compound & case & theory & remark & result \\
\hline
generalized stacking fault at half of the 1/6[11-2] displacement on (111) in a random fcc Cu$_{0.917}$Al$_{0.083}$ alloy & no segregation & r²SCAN & rough & normal displacement across the fault (positive for expansion) 0.05 angstrom \\
bare Ge(100), with buckled dimers (p(2×2)) & reaction SiH2Cl2 → SiH2Cl* + Cl*, 1.28 nm² cell, gas at 10 Pa & transition-state theory on rev-vdW-DF2//r²SCAN+rVV10 & this method missed its lab check on sticking probabilities; a lower path may exist & Arrhenius activation energy E$_a$ with the adsorbed state as initial state, T = 250 °C 0.31 eV; log10 k$_{fwd}$ (k$_{fwd}$ in s⁻¹, adsorbed reactant) at 250 °C 8.9; log10(k$_{rev}$/s⁻¹) at 250 °C 1.7; base-10 logarithm of the per-site forward rate in s⁻¹ at 250 °C, assuming no reverse reaction 0.2 \\
PH$_3$ on a-SiO$_2$ with 4.1 F per nm² & molecularly adsorbed at 0.69 per nm² & rev-vdW-DF2//r²SCAN+rVV10 & not checked against measurements; one small patch, and a learned potential made the glass; the surface is metastable, as it has a lower form & energy of adsorption, negative when adsorption is favorable -0.26 eV \\
breaking of the silicon-silicon bond in SiH$_2$(OH)-SiH$_3$ (a molecular model of silicon) by the HF$_2$⁻ ion in water & microsolvated by 3 extra waters, 1 mol/L etchant, associative route, not the most favorable path found & LC-ωPBE-D3(BJ)/SMD//B3LYP-D4 & this method missed its lab check & overall free-energy barrier ΔG‡ (25 °C, largest climb from the reactants or any earlier minimum) 85.2 kJ mol⁻¹ \\
amorphous InGaZnO$_4$ generated with a cooling rate of 270 K/ps & O atom (bonded to 2 In and 2 Ga at 1.89 to 2.21 Å), defect-free quenched configuration #4 & r²SCAN with semicore states & such values missed their lab check; a learned potential made the glass & electric quadrupole coupling constant C_Q of the O-17 nucleus -0.91 MHz \\
[CH$_3$CH$_2$OH···Si(NH$_2$)(OSiH$_3$)$_3$]‡ transition state on the gas-phase pathway to NH$_3$ + Si(OSiH$_3$)$_3$(OCH$_2$CH$_3$) & singlet path; second reactant: a molecular model of an amino group on oxide; surface modeled: silicon oxynitride & ωB97X-D3(BJ) & - & absolute frequency of the imaginary mode 1178 cm⁻¹; net charge of the first reactant fragment from Hirshfeld population analysis 0.04 e \\
the reaction O2* → 2 O* on Ir(111) precovered with 3.1 acac per nm² & 1.61 nm² cell, acac: acetylacetonate & harmonic transition-state theory on r²SCAN+rVV10//rev-vdW-DF2 & the same calculation in rev-vdW-DF2 missed its lab check on clean surfaces' barriers; the layer has a lower arrangement that the search missed; the barrier may be far too high, as the path may not begin at the reactant's lowest pose; counts from the reactant's rearranged layer; the top may be too high, as its layer is in a higher form than the reactant's; the search may have missed a lower arrangement of the layer; any barrier to entering the layer is left out & log₁₀ of the reaction probability per gas-surface collision at 300 °C, without blocking by the layer 0.0 \\
SiI$_3$CH$_3$(a) → CH$_3$(a) + SiI$_3$(a) on the Si-terminated (111) surface of TiSi$_2$ with the C54 structure & - & r²SCAN+rVV10//rev-vdW-DF2 & the same calculation in rev-vdW-DF2 missed its lab check; only an estimate, as no saddle converged & activation barrier relative to the adsorbed reactant 1.51 eV; transition-state energy relative to the gas-phase reactant 0.84 eV \\
α-AlF3(01-12) at its fivefold site & ligand transfer F* + SnCl4 → Cl* + SnFCl3, which hands Cl to a top Al atom (originally bonded to 5 F), 1.92 nm² cell & rev-vdW-DF2//r²SCAN+rVV10 & r2SCAN+rVV10 missed its lab check on barriers; a higher saddle may lie on the way; no saddle was found; the ligand ends on another atom & effective barrier including desorption, defined as the largest rise from any state to a later state 1.78 eV \\
gas-phase reaction TaEtCl4 → TaHCl4 + C2H4 & - & r²SCAN-D4//PBE0-D3(BJ) & not checked against measurements & 298 K reaction enthalpy 129.5 kJ mol⁻¹ \\
the gas-phase dissociative electron attachment e⁻ + GaH(OEt) → Ga(OEt) + H⁻ & - & CCSD(T)//ωB97X-D3(BJ) & not checked against measurements & thermochemical threshold at 0 K 0.30 eV \\
the reaction WF6(g) + 3/2 SiH2I2(g) → W(s) + 3/2 SiF4(g) + 3 HI(g) & - & optB88-vdW//rev-vdW-DF2 & this method missed its lab check, putting depositions too far uphill & ΔE$_{el}$ for the reaction -2.75 eV; Δ$_r$G at 200 °C, p$_i$ = 1 bar for every gas -3.97 eV; Δ$_r$G at 300 °C, p$_i$ = 1 bar for every gas -4.20 eV; Δ$_r$G at 400 °C, p$_i$ = 1 bar for every gas -4.43 eV \\
amorphous In-Ga oxide (In:Ga = 1:1) & O atom (bonded to 2 In and 1 Ga; 3.07 Å from the defect) at interstitial H (charge -1; as H on metal; nearest metals Ga at 1.7 Å, In at 2.0 Å, In at 2.7 Å, Ga at 3.0 Å and In at 3.6 Å) & r²SCAN & not checked against measurements; a learned potential made the glass; usually not the lowest form at this charge; without the cell's charged background, about 0.2 eV higher per unit of positive charge; with the core hole its sign may differ & O 1s binding energy shift without final-state effects, relative to the O average in the defect-free film -0.48 eV; defect-induced initial-state shift in the O 1s binding energy of the same atom 0.07 eV \\
an extra Bi atom in organosilicate glass (SiCOH) with two methyl groups to three Si & charge 0, mean over cells & r²SCAN+rVV10 on r²SCAN geometries & not checked against measurements; the glass is a bond-switching model & migration energy barrier to a distance of 10 Å, referenced to the lowest site 1.15 eV \\
4H-SiC & N–H defect pair (N$_{C}$–H$_{i}$), 4H polytype, charge +1, spin 1/2, on the quasi-cubic site of C, about Cs symmetry, nucleus: Si with 4 C at 1.87 to 1.89 Å, 2.46 Å from the atom with the most spin & PBEsol on HSE06 geometries & this charge is never the stable one; the isotropic part lacks core polarization & ²⁹Si Fermi contact term -24.4 MHz; silicon-29 dipolar hyperfine coupling constant (A∥ − A$_{iso}$)/2 -1.76 MHz \\
polar orthorhombic (Pca21) Hf0.5Zr0.5O2 with Ge on 6.25% of the cation sites and Ti on 6.25% of the cation sites & stress-free, one quasi-random Hf14Zr14Ge2Ti2O64 cell, single domain, axis 1 the long one and 3 along the polarization as counted from fluorite & r²SCAN & not checked against measurements; functionals disagree widely & d33,f piezo coefficient of a clamped thin film (c-axis direction) -13.25 pm/V \\